With DFT (r2SCAN), we obtain for an O atom (bonded to 1 In and 3 Zn; 2.64 Å from the defect) at an O vacancy holding two H (charge +2; as one H on metal and a hydroxyl; the missing O was bonded to 2 Ga and 1 Zn; nearest metals Ga at 2.0 Å, Zn at 2.1 Å, Ga at 2.5 Å, Ga at 3.1 Å and In at 3.4 Å) in amorphous-phase InGaZnO4 (remark: such values missed their lab check; a learned potential made the glass) a ¹⁷O NMR quadrupolar coupling parameter C_Q of -2.91 MHz and an asymmetry parameter of the nuclear quadrupole interaction of 0.51.